{"formula": "FeCr₂Se₄", "sg": "C2/m", "xc": "r2SCAN and PBEsol+U", "high-frequency dielectric constant ε_∞": 16.3, "ε_ionic": 4.03, "refractive index": 4.04, "birefringence Δn": 0.200, "sub-bandgap reflectance": 0.364, "electronic polarizability α_e [Å³ per formula unit]": 27.1}
{"formula": "TlGaCl₄ (thallium tetrachlorogallate)", "sg": "Pnma", "xc": "HSE", "high-frequency dielectric constant ε_∞": 3.07, "refractive index": 1.75, "birefringence Δn": 0.052, "sub-bandgap reflectance": 0.074, "electronic polarizability α_e [Å³ per formula unit]": 16.6}
{"formula": "CaSiO3", "sg": "P21/m", "xc": "HSE", "high-frequency dielectric constant ε_∞": 2.66, "refractive index": 1.63, "birefringence Δn": 0.009, "sub-bandgap reflectance": 0.057, "electronic polarizability α_e [Å³ per formula unit]": 5.56, "measured": "CaSiO3 (phase not stated): refractive index 1.63 (powder); CaSiO3 (wollastonite, P-1): size of the birefringence 0.014 (at 589 nm, gamma minus alpha)"}
{"formula": "GdCrO₃ (gadolinium chromite)", "sg": "Pnma", "xc": "HSE", "high-frequency dielectric constant ε_∞": 4.75, "refractive index": 2.18, "birefringence Δn": 0.028, "sub-bandgap reflectance": 0.138, "electronic polarizability α_e [Å³ per formula unit]": 7.42}
{"formula": "Ag₅(PO₄)Te", "sg": "P4/nmm", "xc": "HSE", "high-frequency dielectric constant ε_∞": 5.89, "refractive index": 2.43, "birefringence Δn": 0.195, "sub-bandgap reflectance": 0.173, "electronic polarizability α_e [Å³ per formula unit]": 26.7}
{"formula": "BaCaMn₂O₅", "sg": "P4/mmm", "xc": "HSE", "high-frequency dielectric constant ε_∞": 4.95, "refractive index": 2.22, "birefringence Δn": 0.179, "sub-bandgap reflectance": 0.144, "electronic polarizability α_e [Å³ per formula unit]": 15.2}
{"formula": "RbB₃O₅ (rubidium triborate)", "sg": "P2₁2₁2₁", "xc": "r²SCAN", "high-frequency dielectric constant ε_∞": 2.34, "ε_ionic": 2.86, "refractive index": 1.53, "birefringence Δn": 0.088, "sub-bandgap reflectance": 0.044, "electronic polarizability α_e [Å³ per formula unit]": 8.47}
{"formula": "SrSnF₄", "sg": "P4/nmm", "xc": "r2SCAN and r2SCAN+rVV10", "high-frequency dielectric constant ε_∞": 3.08, "ε_ionic": 19.2, "refractive index": 1.76, "birefringence Δn": 0.128, "sub-bandgap reflectance": 0.075, "electronic polarizability α_e [Å³ per formula unit]": 8.99}
{"formula": "ZnGaON", "sg": "Pmc2₁", "xc": "r²SCAN", "high-frequency dielectric constant ε_∞": 4.93, "ε_ionic": 5.16, "refractive index": 2.22, "birefringence Δn": 0.045, "sub-bandgap reflectance": 0.144, "electronic polarizability α_e [Å³ per formula unit]": 6.30}
{"formula": "rock-salt lead telluride", "xc": "HSE", "high-frequency dielectric constant ε_∞": 22.1, "refractive index": 4.71, "birefringence Δn": 0.000, "sub-bandgap reflectance": 0.422, "electronic polarizability α_e [Å³ per formula unit]": 14.3, "measured": "electronic permittivity 33 (cubic), refractive index 5.48 (at 18520 nm)"}
{"formula": "Na₂ZnV₂O₇", "sg": "P4̄2₁m", "xc": "r²SCAN", "remark": "has imaginary modes", "high-frequency dielectric constant ε_∞": 3.06, "refractive index": 1.75, "birefringence Δn": 0.160, "sub-bandgap reflectance": 0.074, "electronic polarizability α_e [Å³ per formula unit]": 16.8, "max. polar LO freq. [cm^-1]": 995}
{"formula": "CuAu-type copper indium telluride", "xc": "HSE", "high-frequency dielectric constant ε_∞": 9.60, "refractive index": 3.10, "birefringence Δn": 0.078, "sub-bandgap reflectance": 0.262, "electronic polarizability α_e [Å³ per formula unit]": 21.1, "measured": "CuInTe2 (I-42d): electronic permittivity 9.3, refractive index 3.05 (300 K, long-wavelength limit)"}
{"formula": "Na₆ZnS₄", "sg": "P6₃mc", "xc": "HSE", "high-frequency dielectric constant ε_∞": 3.56, "refractive index": 1.89, "birefringence Δn": 0.018, "sub-bandgap reflectance": 0.094, "electronic polarizability α_e [Å³ per formula unit]": 25.8}
{"formula": "RbAuF₄ (rubidium tetrafluoroaurate)", "sg": "I4/mcm", "xc": "r²SCAN", "high-frequency dielectric constant ε_∞": 2.24, "ε_ionic": 2.01, "refractive index": 1.50, "birefringence Δn": 0.053, "sub-bandgap reflectance": 0.040, "electronic polarizability α_e [Å³ per formula unit]": 7.96}
{"formula": "CsYCdSe₃", "sg": "Cmcm", "xc": "r2SCAN and r2SCAN+rVV10", "high-frequency dielectric constant ε_∞": 5.09, "ε_ionic": 5.94, "refractive index": 2.26, "birefringence Δn": 0.318, "sub-bandgap reflectance": 0.149, "electronic polarizability α_e [Å³ per formula unit]": 25.7}
{"formula": "Bi₄TeS₅", "sg": "C2/m", "xc": "r2SCAN and r2SCAN+rVV10", "high-frequency dielectric constant ε_∞": 17.4, "refractive index": 4.17, "birefringence Δn": 1.054, "sub-bandgap reflectance": 0.376, "electronic polarizability α_e [Å³ per formula unit]": 59.7, "max. polar LO freq. [cm^-1]": 283}